Calculated properties

compound	symmetry	system	theory	remark	result
HfSSe	-	sheet, +1% biaxial strain in its plane	LDA	-	lowest optical-branch frequency at the BZ center (negative for an imaginary mode) 108.4 1/cm
MgZnSi2O6	R3	-	SevenNet-l3i5 (machine-learned potential)	-	lowest optical-branch frequency at the BZ center (negative for an imaginary mode) 152.6 1/cm
Ag2PbZrS4	C2/m	-	PET-OMat-S (machine-learned potential)	-	lowest optical-branch frequency at the BZ center (negative for an imaginary mode) 34.59 1/cm
CuCd	Pm3̄m, #221	under biaxial strain of +1.5% in the (001) plane, other dimensions fixed	PET-OMat-S (machine-learned potential)	-	lowest optical-branch frequency at the BZ center (negative for an imaginary mode) 141.9 1/cm
rock-salt CdSe	-	under uniaxial strain of +2.4% in the [111] direction	PBE	-	lowest optical-branch frequency at the BZ center (negative for an imaginary mode) 76.69 1/cm
Ba₂TiSnO₆	Amm2, #38	under uniaxial strain of +2.4% in the [100] direction	PBEsol	-	lowest optical-branch frequency at the BZ center (negative for an imaginary mode) 93.20 1/cm; mean electronic dielectric constant ε∞ 5.196; static refractive index n(0) averaged over directions 2.280
δ-TiCu	P4/mmm, #123	under uniaxial strain of +2.4% in the [100] direction	PBEsol	-	lowest optical-branch frequency at the BZ center (negative for an imaginary mode) 202.0 1/cm
AlB2-type ScB₂	-	under uniaxial strain of -1.5% in the [11̄00] direction	optB86b-vdW	-	lowest optical-branch frequency at the BZ center (negative for an imaginary mode) 419.5 1/cm
Nb₂CN	Pmm2, #25	+2% isotropic strain within the (100) plane	SevenNet-l3i5 (machine-learned potential)	-	lowest optical-branch frequency at the BZ center (negative for an imaginary mode) 139.6 1/cm
PbZrO₃	Amm2, #38	-	PBEsol	-	lowest optical-branch frequency at the BZ center (negative for an imaginary mode) -71.76 1/cm
TaPtSi₂	Pmn2₁, #31	-	PET-OMAD-S (machine-learned potential)	-	lowest optical-branch frequency at the BZ center (negative for an imaginary mode) 51.12 1/cm
SbVC₂	-	2D form, biaxial strain ε∥ = +2.4%	PET-MAD-S 1.6 (machine-learned potential)	-	lowest optical-branch frequency at the BZ center (negative for an imaginary mode) 106.6 1/cm
L12 Fe₃Ga	-	-	PET-OMat-S (machine-learned potential)	-	lowest optical-branch frequency at the BZ center (negative for an imaginary mode) 180.9 1/cm
Sc₂BiAlO₆	R3, #146	-	MACE-MPA-0 (machine-learned potential)	-	lowest optical-branch frequency at the BZ center (negative for an imaginary mode) 125.9 1/cm
CuInF₄	C2/m, #12	-1.6% isotropic strain within the (001) plane	PBE+D3(BJ)	doubtful	lowest optical-branch frequency at the BZ center (negative for an imaginary mode) 65.21 1/cm
InGaAlP₃	P3m1, #156	under uniaxial strain of -2.25% in the [11̄00] direction	PBE	-	lowest optical-branch frequency at the BZ center (negative for an imaginary mode) 58.03 1/cm